First-principles data

## tungsten silicide in I4/mmm, C11b phase, (100) equibiaxial tensile strain, relaxed along the plane normal
RPBE results
remark: not checked against measurements; in r2SCAN an instability sets in before the peak
theoretical strength σ_th under biaxial loading (first maximum of true stress vs. strain): 28.6 GPa
biaxial engineering strain ε_peak corresponding to the peak stress: 11.2 %

## Sc_i in amorphous Si3N4, q = +1, midgap Fermi level, mean over the most stable site in each supercell
PBEsol on r2SCAN geometries results
remark: not checked against measurements; a learned potential made the glass; the guest binds to a flaw of the glass in some cells; the glass settled further in some cells
dissolution energy relative to bulk Sc: -1.97 eV
solution energy referenced to the isolated Sc atom: -6.50 eV

## otherwise clean Al0.5Ga0.5As(110), reaction H* + H* → H2(g) (recombinative desorption) at two bonded surface atoms (Ga-H and As-H), 1.36 nm² cell
rev-vdW-DF2//r2SCAN+rVV10 results
remark: not checked against measurements; one random arrangement of the alloy
ΔE to the non-interacting products (reaction energy): -0.01 eV
ΔE(ads. products), pre-desorption reaction energy: -0.06 eV
desorption energy E_des (gaseous product): 0.05 eV

## rutile stannic oxide in P4_2/mnm, Co_i, growth conditions chosen to minimise the dopant's formation energy, Co chemical potential 0 eV referenced to the element
r2SCAN with HSE06 band edges results
remark: a lower state may be missing; not checked against measurements
formation energy at the VBM for charge state +2: -3.15 eV

## a-InGaZnO4 (cooling rate 3 K/ps), O atom (bonded to 2 In, 1 Ga and 1 Zn; 3.27 Å from the defect) at an O vacancy holding one H (charge +1; as H on metal; the missing O was bonded to 1 In, 1 Ga and 1 Zn; nearest metals In at 1.7 Å, Ga at 2.1 Å, Zn at 2.2 Å, Zn at 2.8 Å and Ga at 3.0 Å)
r2SCAN results
remark: not checked against measurements; a learned potential made the glass; without the cell's charged background, about 0.2 eV higher per unit of positive charge; with the core hole its sign may differ
initial-state ΔBE(O 1s) vs. the O mean in the defect-free film: 0.11 eV
initial-state oxygen 1s core-electron binding energy minus that of the same atom without the defect: -0.27 eV

## F-modified Si(100) (3.4 F atoms/nm² added to the clean p(2×2) buckled-dimer surface), recoil ejection of F from the surface, T = 0 K, cell area A = 1.18 nm², E_recoil = 6.846 eV, outward and ⊥ surface, outermost F bound to 1 surface Si, single trajectory
r2SCAN molecular dynamics results
peak magnitude of the restoring force acting on the F recoil: 4.05 eV/Å
displacement of F along the outward surface normal at the maximum restoring force: 0.45 Å
trajectory angle to the surface normal upon detachment of the fluorine: 16 °
E_kin,∥(F) on clearing the surface: 0.06 eV
instantaneous kinetic energy of the substrate atoms as the F breaks clear: 0.32 eV
largest displacement of any substrate atom when the fluorine atom breaks free of the surface: 0.51 Å

## gas-phase dissociative electron attachment e⁻ + HfCpCl → HfCp⁻ + Cl
CCSD(T)//ωB97X-D3(BJ) results
remark: not checked against measurements; a ground state's spin is unsure; spin-contaminated
thermochemical reaction threshold ΔE(0 K): 4.93 eV

## the gas-phase dissociative electron attachment e⁻ + IrOI → IrO + I⁻
B2GP-PLYP-D3(BJ)//ωB97X-D3(BJ) results
remark: not checked against measurements; a ground state's spin is unsure
thermochemical reaction threshold ΔE(0 K): -0.02 eV

## β-trisilicon tetranitride in P6_3/m, nearest-neighbor Mg_Si–H_i pair, charge 0, spin 1/2, about Cs symmetry, nucleus: Si with 4 N at 1.71 to 1.73 Å, 1.73 Å from the atom with the most spin
HSE06 results
remark: the isotropic part lacks core polarization
²⁹Si isotropic hf coupling (A_xx + A_yy + A_zz)/3: 26.1 MHz
silicon-29 dipolar hyperfine coupling constant (A∥ − A_iso)/2: 0.40 MHz

## near-interfacial H_i defect in the Al2O3-on-4H-SiC(0001) structure, 4.8 Å into the 4H-SiC from interface 2, the C face, (000-1), of 4H-SiC against Al2O3, bonded to 1 C + 1 Si at charge +1, bonded to 3 Si at charge -1
TASK results
remark: one site in one model; the same calculation in HSE06 missed its lab check
E_t − E_v (+1/-1), 4H-SiC: 1.44 eV

## reaction Ir(C2H4)2Cp(g) + 19/2 H2(g) → Ir(s) + C2H4(g) + 7 CH4(g)
r2SCAN+rVV10//rev-vdW-DF2 results
remark: this method missed its lab check, putting depositions too far uphill
ZPE-uncorrected reaction energy (electronic energies only): -9.32 eV
thermodynamic driving force as ΔG of reaction at 200 °C, each gas at 1 bar: -6.99 eV
thermodynamic driving force as ΔG of reaction at 300 °C, each gas at 1 bar: -6.79 eV
thermodynamic driving force as ΔG of reaction at 400 °C, each gas at 1 bar: -6.56 eV

## the gas-phase ion-pair formation e⁻ + Re(OH) → Re⁺ + OH⁻ + e⁻
B2GP-PLYP-D3(BJ)//ωB97X-D3(BJ) results
remark: not checked against measurements; includes a large, rough spin-orbit shift
thermochemical reaction threshold ΔE(0 K): 9.66 eV

## hydroxylated wz-ZnO(0001) slab with a bridging OH surface density of 5.6 nm⁻², reaction aniline → NHPh* + H* (by N-H scission), simulation cell cross-section 1.08 nm²
rev-vdW-DF2//r2SCAN+rVV10 results
remark: r2SCAN+rVV10 missed its lab check on barriers; the polar slab has an unscreened field
saddle-point energy relative to the isolated reactants: -1.01 eV

## cobalt monoaluminide in Pm-3m, S bound to the Al vacancy
r2SCAN results
remark: not checked against measurements; run without spin, though r2SCAN would give the crystal moments; the small cell strains the interstitial, raising its energy
log10 of the vacancy concentration per host atom required to trap 50% of the S at 100 °C: -80.1
log10 of the vacancy concentration per host atom required to trap 50% of the S at 400 °C: -44.5
log10 of the vacancy concentration per host atom required to trap 50% of the S at 800 °C: -28.0

## gaseous Hf(O)H2⁻, doublet, anion of: dihydridooxohafnium
ωB97X-D3(BJ) results
zero-point energy E_ZP: 0.319 eV

## initially bare amorphous Al2O3, after replacing 5.4 O per nm² by 2 Cl each, removal of one surface atom as AlCl3(g), 1.11 nm² cell
rev-vdW-DF2//r2SCAN+rVV10 results
remark: not checked against measurements; a rebuilt layer, which a real surface needn't reach; an upper bound; one patch of a glass that a learned potential made
energy required for removal at the least strongly held site found, any ligands being taken from the surface: 1.26 eV